Simulation summary

cubic LaYb (Pm-3m, no. 221) was studied in isotropic Eliashberg theory in r²SCAN, where its Tc obtained from the isotropic Eliashberg equations with the r²SCAN functional equals 3.1 K.

Within isotropic Eliashberg theory in r²SCAN, inverse perovskite Ti3InC is found to have a Tc obtained from the isotropic Eliashberg equations with the r²SCAN functional of 0.0 K.